Computed values

* Mg3SeS2 (space group Cc), (010) surface, atoms: as cut: DD-RSH-CAM, as a correction to r2SCAN E_vac − E_VBM (DD-RSH-CAM) 6.54 eV, depth of the DD-RSH-CAM conduction band minimum below the vacuum level 1.46 eV
* Li3Co3Ge6O16 (space group #4): r2SCAN+U, with HSE06's ε∞ maximum electromechanical coupling coefficient k_t² 0.1 %, piezoelectric voltage coefficient g33 along the direction of its maximum 7.08 mV m/N, highest thin-film figure of merit for energy harvesting (e31,f²/ε) 0.1 GPa, max. thickness-shear k² 0.1 %
* ScNb2O6 (space group #14): HSE calculated energy band gap 0.0 eV
* Na2MnSiO4 (space group Pc): r²SCAN magnetic moment 0.0 Bohr magnetons per atom
* CoNb2O6 (space group P42/mnm): HSE calculated direct gap Eg^dir 3.10 eV
* La2Ce2O7 (space group Fd-3m): r²SCAN theoretical density 6.36 g/cm3, formation energy with respect to competing phases 15 meV/atom, atomisation energy per atom 6.93 eV per atom
* Sc4Pd2In5 (space group #10): r²SCAN modulus of rigidity (G) 38 GPa, elastic modulus (E) 99 GPa
* AgAl3Sb2Te2 (space group #115), (0 0 1) surface: r²SCAN specific surface energy 0.3 J/m²
* Cd3Se2S (space group Cc): r2SCAN+rVV10 magnetic moment 0.0 Bohr magnetons per atom
* Pt3Ge2 (space group Cmcm), (111) surface: r²SCAN work function φ 5.0 eV
* Mg2CdZn2Se5 (space group #44): r2SCAN+rVV10 maximum acousto-optical figure of merit n⁶p²/(ρv³) for longitudinal sound waves 3.24 10⁻¹⁵ s³/kg, maximum Brillouin figure of merit n⁷p²/(ρv) 19.8 10⁻⁹ m² s/kg, orientation-averaged dn/dp -1.38 10⁻³ per GPa, highest photoelastic stress coefficient 22.1 per TPa
* Al8SbAs7 (space group F-43m): r²SCAN lattice thermal conductivity along the a axis at 300 K from the Boltzmann transport equation with r2SCAN 56.69 W m-1 K-1, r2SCAN lattice thermal conductivity κL in the b direction at 300 K from the phonon Boltzmann equation 56.69 W m-1 K-1, lattice thermal conductivity along the c axis at 300 K (BTE, r2SCAN) 56.69 W m-1 K-1, phonon mean-free-path at a normalised accumulated thermal conductivity of 0.5 at 300 K (Peierls–Boltzmann equation, r²SCAN) 423.1 nm, average lattice thermal conductivity κL at 300 K without isotope scattering (Boltzmann transport equation, r2SCAN) 57.32 W m-1 K-1, 4ph scattering rate Γ_4ph normalised by the total rate for heat-carrying modes at 300 K (BTE with r2SCAN force constants) 13.2 %
* MgCd4S5 (space group #82): an independent-particle absorption spectrum (r2SCAN, shifted to G0W0's gap) photovoltaic efficiency limit for an absorber thickness of 30 nm 1.39 %, calculated offset of the absorption edge above Eg 0.02 eV, birefringence Δn at 589 nm 0.001, real refractive index (589 nm) 2.28
* TiW2Ge6 (space group C222): r²SCAN formation energy per atom 0.0 eV per atom
* Ta5NbC6 (space group #12): r²SCAN magnetic moment 0.0 Bohr magnetons per atom
* SrGeN (space group P4/nmm): r2SCAN+rVV10 magnetic moment 0.0 Bohr magnetons per atom